We ran rev-vdW-DF2 on As in place of one Ti atom 0.2 Å below the TiN(100) surface (As relaxes off the site) (remark: run without spin, though it may be magnetic) and found that its height h of As above the top atoms of the bare surface is 1.20 Å, its off-center displacement of As is 1.73 Å, its d_min(As–N) is 1.95 Å, its As Bader charge is 0.61 e and its maximum displacement of the host atoms is 0.17 Å.
We ran HSE06-D3(BJ)//r²SCAN+rVV10 on the ligand transfer F* + HCl → Cl* + HF, which hands Cl to a top Li atom (originally bonded to 5 F) on LiF(100) (1.18 nm² cell) (remark: r2SCAN+rVV10 missed its lab check on barriers; a lower path may exist) and found that its activation barrier relative to the adsorbed state is 0.76 eV, its transition state energy with respect to the separated reactants is 0.38 eV and its reverse activation energy from the adsorbed products is 0.66 eV.
When the reaction Mo(N(CH3)2)4(NH2)* → Mo(HN(CH3)2)(N(CH3)2)3(NH)* on Mo/N-terminated β-Mo2N(001) is calculated with optB88-vdW//rev-vdW-DF2 (remark: the same calculation in rev-vdW-DF2 missed its lab check), the intrinsic activation energy of the surface step, from the adsorbed reactant is 1.25 eV.
We ran r²SCAN+rVV10 on a 180°-twisted (antiparallel) ZrSe₂ bilayer whose stacking slides from AbC AcB to AbC BaC (under a vertical pressure of 1 GPa, sites lettered from the bottom, anions in capitals) (remark: not checked against measurements) and found that its line energy of a shear domain wall in the Frenkel-Kontorova model is 0.776 eV/nm, its FK-model line energy of a tensile stacking boundary is 1.219 eV/nm and its tensile DW width (FK model) is 5.92 nm.
We ran r2SCAN on an O atom (bonded to 3 In and 1 Zn; to 3 In and 2 Zn without the defect; 3.08 Å from the defect) at an O vacancy holding two H (charge 0; as two H on metals; the missing O was bonded to 1 In and 3 Zn; nearest metals Zn at 1.9 Å, Zn at 2.1 Å, Zn at 2.3 Å, In at 2.6 Å and Zn at 3.1 Å) in amorphous In-Ga-Zn oxide (In:Ga:Zn = 1:1:4) (remark: such values missed their lab check; a learned potential made the glass) and found that its electric quadrupole coupling constant C_Q of the O-17 nucleus is -0.76 MHz and its electric-field-gradient (EFG) asymmetry η is 0.46.
We ran r²SCAN on r²SCAN+rVV10 geometries on one HCl molecule in organosilicate glass (SiCOH) with CH3/Si = 1/3 (Si₃₀C₁₀O₅₅H₃₀ model) (at one cell's bottleneck, centred 1.02 Å from the nearest atom of the undisturbed glass, closest contact H to O 1.89 Å) (remark: not checked against measurements; the glass is a bond-switching model) and found that its bottleneck energy of the easiest permeation path through the glass, relative to the permeant in vacuum is 0.68 eV and its diffusion energy barrier ΔE_diff (top of the easiest pathway through the glass, with the lowest-energy site as zero) is 0.91 eV.
When diffusion of the Co vacancy along the coincidence interface of B20 CoSi(001) with bcc Ta(110) (matched at 6:15 surface cells, rotated by 1°, Ta strained by 2.7% and -3.2%) is calculated with r2SCAN (remark: this method missed its lab check; an idealized interface; the host has moments that may be an artifact; not relaxed in its magnetic state; the saddle's electronic state is unsure; the interface was relaxed in a higher electronic state), the lowest activation energy for migration along the boundary minus that in the bulk is -0.40 eV and the migration barrier in the easiest direction minus the bulk's, plus the segregation energy is -1.21 eV.
When a freestanding (101)-oriented tetragonal ZrO₂ (P42/nmc) thin film with a thickness of 5 cation layers (indexed on a 3.6 × 3.6 × 5.2 Å cell, with 1 × (O replaced by 2 F) on each face per 45 Å² cell) is calculated with r²SCAN+rVV10 (remark: not checked against measurements), the diagonal component of the surface stress tensor along the 7.19 Å cell edge (tension positive) is 2.46 N/m, the τ_⊥ (surface stress normal to the 7.19 Å cell edge, tension positive) is 3.38 N/m and the shear surface stress along the 7.19 Å cell edge (absolute value) is 0.57 N/m.
We ran HSE06 on the carbon-vacancy pair (C_O–V_O) in m-HfO₂ (charge -1, spin 1/2, on the O site with 4 Hf at a mean 2.20 Å and the O site with 3 Hf at a mean 2.08 Å, about C1 symmetry, nucleus: O with 3 Hf at 2.05 to 2.14 Å, 3.61 Å from the atom with the most spin) and found that its isotropic hyperfine parameter a for ¹⁷O is -10.9 MHz, its ¹⁷O anisotropic HFCC A_aniso (A∥ = A_iso + 2A_aniso) is -2.70 MHz, its ¹⁷O quadrupolar coupling constant C_Q is 0.84 MHz, its EFG asymmetry (V_xx − V_yy)/V_zz is 0.55, its atomic spin population (Voronoi partitioning) is 0.041 electrons and its integrated s spin density inside the atomic PAW sphere is 0.001 electrons.
We ran dielectric-dependent range-separated hybrid r²SCAN on interstitial Pd inside the layer in free-standing monolayer 2H-WSe2 (remark: the same atoms are lower as another defect; a charge is only barely stable; such values missed their lab check) and found that its trap level E_t − E_v (2+/+) is 0.04 eV, its trap depth E_c − E_t (2+/+) is 2.53 eV, its ε(+2/+1) vs. vacuum is -5.72 eV, its trap level E_t − E_v (0/-) is 1.87 eV, its trap depth E_c − E_t (0/-) is 0.70 eV and its ε(0/-1) vs. vacuum is -3.89 eV.
When gaseous TiCpCl2⁻ (triplet, anion of: dichloro(cyclopentadienyl)titanium) is calculated with ωB97X-D3(BJ), the zero-point energy is 2.339 eV.
When an In atom (bonded to 5 O; 3.89 Å from the defect) at interstitial H (charge -1; as a hydroxyl; nearest metals In at 2.6 Å, In at 2.7 Å, In at 2.7 Å, Zn at 2.9 Å and Zn at 3.1 Å) in amorphous indium zinc oxide with an atomic In:Zn ratio of 1:1 is calculated with r2SCAN (remark: such values missed their lab check, which had only other elements; a learned potential made the glass; metals trap two of the electrons, and in HSE06 such forms are almost never as stable as charge +1; includes a lasting rearrangement of the glass), the ¹¹⁵In NQCC (C_Q) is -231 MHz and the electric-field-gradient (EFG) asymmetry η is 0.52.
When a 5-atom Ir cluster on bare NiAl(110) (unreacted with the surface) is calculated with RPBE (remark: the same calculation in r2SCAN+rVV10 missed its lab check; a larger cell may hold a lower, longer shape; rests on an intact structure that is metastable against reacting with the surface), the energy of the heaped or upright form less the flat-lying form is 0.87 eV.
When interstitial H near the interface of amorphous SiO2 on amorphous InGaZnO4 (model 2) (1.5 Å into the amorphous SiO2 from interface 1, bonded to 1 O at charge +1, bonded to 1 O at charge -1) is calculated with HSE06 (remark: one site in one model; the H stays a proton, with its electrons on the stack's own atoms), the M_tot (spin) for charge state 0 is 1 μB, the minimum bond length at the H atom (H–O bond), charge state 0 is 0.966 Å, the IAO atomic charge of H for the defect in charge state 0 is 0.43 e and the maximum on-site spin moment from Hirshfeld partitioning, on In, charge state 0 is 0.47 μB.
We ran r²SCAN+rVV10 on the reaction O-H* + (O)2BCl* → (O)3B* + HCl (later ligand exchange; following O-H* + BCl3 → O-BCl2* + HCl and then O-H* + O-BCl2* → (O)2BCl* + HCl; the grafted B is bonded to two O of the surface) on amorphous SiO2 with 4.1 OH per nm² (1.45 nm² cell) (remark: not checked against measurements; may be largely strain; one patch of a glass that a learned potential made) and found that its net reaction energy to the desorbed, separated products is 1.53 eV, its pre-desorption reaction energy (to adsorbed products) is 1.25 eV and its E_des (product) is 0.28 eV.
When wurtzite GaN with In on 33.3% of the cation sites ((0001) film at 0% biaxial strain, one quasi-random Ga32In16N48 cell) is calculated with LDA (remark: not checked against measurements), the v_L along c at constant D is 7.18 km s⁻¹.
We ran r2SCAN on an O atom (bonded to 2 In and 2 Ga; 2.59 Å from the defect) at interstitial H (charge -1; as a hydroxyl; nearest metals Ga at 2.3 Å, Ga at 2.6 Å, Ga at 2.7 Å, In at 2.8 Å and Ga at 3.1 Å) in amorphous indium gallium oxide with an atomic In:Ga ratio of 1:2 (remark: not checked against measurements; a learned potential made the glass; metals trap two of the electrons, and in HSE06 such forms are almost never as stable as charge +1; includes a lasting rearrangement of the glass; without the cell's charged background, about 0.2 eV higher per unit of positive charge; with the core hole its sign may differ) and found that its O 1s binding energy shift without final-state effects, relative to the O average in the defect-free film is -0.04 eV and its ΔE_B(O 1s, initial state) with respect to the same site in the defect-free cell is -0.27 eV.
When intact Zn–O bond near the amorphous HfO₂/amorphous InGa₃Zn₂O₈ interface (0.3 Å into the amorphous HfO2 from interface 1, total charge 0, reaction: Zn-O + H2 → Zn-H + H-O) is calculated with HSE06 + transition-state theory with a kT/h prefactor (remark: one path at one site in one model; the bonds that change differ from those named; an end point may not be fully relaxed; may include a change elsewhere in the stack; the end differs between HSE06 and r2SCAN; not checked against measurements), the log10 k_−1 (k_−1 in s⁻¹, reverse step, ZPE-corrected) at 125 °C is 8.2 and the log10 k_−1 (k_−1 in s⁻¹, reverse step, ZPE-corrected) at 400 °C is 10.3.
We ran optB88-vdW//rev-vdW-DF2 on the reaction H2O* + Cl* → HCl* + OH* on Si-terminated hexagonal MoSi2(10-11) (remark: not checked against measurements) and found that its reaction energy for separately adsorbed reactants and products is 0.24 eV.
When one CO molecule in a-SiN:H ([H] = 20 at.%, cell composition Si₄₄N₆₂H₂₆) (at one cell's bottleneck, in a ring of 9 Si and 9 N atoms, centred 1.87 Å from the nearest atom of the undisturbed glass, closest contact C to H 1.84 Å, at the transition state) is calculated with r²SCAN+rVV10 (remark: the glass is a bond-switching model; for the intact gas, which may also react with the glass), the net charge of the molecule from Bader analysis is -0.15 e, the bond distance within the molecule is 1.156 Å, the greatest distance moved by any atom of the glass is 0.58 Å and the deformation energy of the glass is 0.31 eV.
When a Si DB backed by three Si atoms near the Si(001)/Si₂N₂O interface (1.0 Å into the Si from interface 2, total charge -1, reaction: Si-H + H in a bond of the channel → bare Si + H2) is calculated with HISS + transition-state theory with a kT/h prefactor (remark: one path at one site in one model; the bonds that change differ from those named; the same calculation in HSE06 missed its lab check), the decadic logarithm of the forward rate constant in 1/s, corrected for zero-point energy, at 125 °C is -14.7 and the decadic logarithm of the forward rate constant in 1/s, corrected for zero-point energy, at 400 °C is -3.2.
We ran RPBE-D3//r²SCAN+rVV10 on SiMe3(NEt2) adsorbed on 4H-SiC(0001), with one OH on each top Si atom (coverage 1.02 per nm², intact) (remark: not checked against measurements; an idealized termination) and found that its E_ads (negative for stable adsorption) is -0.57 eV.
When interstitial O₂ in amorphous In-Zn-O (In:Zn = 2:1) (mean over sites beside voids, Fermi level at the conduction band minimum, against O2 gas) is calculated with HSE06 (remark: a learned potential made the glass; not checked against measurements, and a related check on crystals missed; without dispersion), the formation energy in charge state 0 is 1.36 eV, the formation energy in charge state -1 is 0.75 eV and the formation energy in charge state -2 is 0.49 eV.
When the F_O defect in a-In-Ga-Zn-O with a cation ratio of In:Ga:Zn = 2:1:2 (at an O site originally bonded to Ga at 1.94 Å, Zn at 1.98 Å, Zn at 1.99 Å, In at 2.22 Å) is calculated with r2SCAN (remark: a learned potential made the glass; not checked against measurements; one site in one model), the incorporation energy of ½F₂ into the O vacancy (initial charge 0, final charge +1, Fermi energy at the CBM, negative if exothermic) is -5.30 eV and the incorporation energy of ½F₂ into the O vacancy (initial charge +2, final charge +1, Fermi energy at the CBM, negative if exothermic) is -5.01 eV.